Calculations on triclinic thallium phosphide TlP₁₅ (space group P1̄, No. 2) with r2SCAN+rVV10 yield a shortest P–P distance of 2.15 angstrom and a closest Tl–P contact distance of 3.23 angstrom. With r²SCAN, we obtain for orthorhombic barium uranium nitride Ba₂UN₃ (space group Cmme, No. 67) a closest U–N contact distance of 1.97 angstrom and a closest Ba–N contact distance of 2.80 angstrom. With r2SCAN+rVV10, we obtain for monoclinic rubidium silver strontium bromide Rb₂Ag₂SrBr₆ (space group C2/m, No. 12) a closest Ag–Br contact distance of 2.56 angstrom, a closest Sr–Br contact distance of 3.01 angstrom and a closest Rb–Br contact distance of 3.39 angstrom. With r2SCAN+rVV10, we obtain for monoclinic thallium mercury zirconium iodide Tl₂Hg₂ZrI₆ (space group C2/m, No. 12) a closest Zr–I contact distance of 2.87 angstrom, a closest Tl–I contact distance of 3.38 angstrom and a closest Hg–I contact distance of 3.63 angstrom. With r²SCAN, we obtain for tetragonal magnesium zirconium titanium nitride MgZr₂TiN (space group P4/mmm, No. 123) a closest Ti–N contact distance of 2.05 angstrom, a closest Zr–N contact distance of 2.29 angstrom and a closest Mg–Zr contact distance of 3.07 angstrom. With r2SCAN+U, we obtain for Cu2Ti3W(PO4)6 (space group P1) a closest P–O contact distance of 1.51 angstrom, a closest Ti–O contact distance of 1.89 angstrom, a closest Cu–O contact distance of 1.90 angstrom and a closest W–O contact distance of 1.98 angstrom. Calculations on tetragonal Cr₄Pt₁₅Cu intermetallic (space group P4/mmm, No. 123) with r²SCAN yield a closest Cr–Pt contact distance of 2.74 angstrom, a closest Pt–Cu contact distance of 2.74 angstrom and a shortest Pt–Pt distance of 2.74 angstrom. Calculations on orthorhombic yttrium cobalt silicide Y₃CoSi₂ (space group Pnma, No. 62) with r²SCAN yield a closest Co–Si contact distance of 2.39 angstrom, a closest Y–Co contact distance of 2.79 angstrom and a closest Y–Si contact distance of 2.92 angstrom. With r2SCAN+rVV10, we obtain for hexagonal cesium osmium phosphide Cs₆OsP₄ (space group P6₃mc, No. 186) a closest Os–P contact distance of 2.25 angstrom and a closest Cs–P contact distance of 3.48 angstrom. Calculations on YAu2Zn2Ga2 (space group R-3m) with r²SCAN yield a closest Au–Ga contact distance of 2.54 angstrom, a closest Zn–Ga contact distance of 2.73 angstrom and a closest Y–Ga contact distance of 3.07 angstrom. Calculations on tetragonal C₂₉H₂₈O₄ (space group I4̄, No. 82) with r2SCAN+rVV10 yield a closest C–H contact distance of 1.08 angstrom, a closest C–O contact distance of 1.36 angstrom and a shortest C–C distance of 1.39 angstrom. With r²SCAN, we obtain for Mg3Pd2In9 (space group Immm) a shortest In–In distance of 2.86 angstrom, a closest Pd–In contact distance of 2.86 angstrom, a closest Mg–Pd contact distance of 2.89 angstrom and a closest Mg–In contact distance of 3.17 angstrom. Calculations on monoclinic BiHgSbS₄ (space group C2/m, No. 12) with r2SCAN+rVV10 yield a closest Hg–S contact distance of 2.36 angstrom, a closest Sb–S contact distance of 2.49 angstrom and a closest Bi–S contact distance of 2.62 angstrom. Calculations on rhombohedral samarium ruthenium oxide Sm₆RuO₁₂ (space group R3̄, No. 148) with r²SCAN yield a closest Ru–O contact distance of 1.95 angstrom and a closest Sm–O contact distance of 2.25 angstrom. Calculations on tetragonal La₂YPt₂ intermetallic (space group P4/mbm, No. 127) with r²SCAN yield a closest La–Pt contact distance of 3.03 angstrom and a closest Y–Pt contact distance of 3.07 angstrom. Calculations on monoclinic hafnium tungsten aluminum carbide Hf₂W₄Al₃C₃ (space group C2/c, No. 15) with r²SCAN yield a closest W–C contact distance of 2.06 angstrom, a closest Hf–C contact distance of 2.33 angstrom and a shortest Al–Al distance of 2.68 angstrom.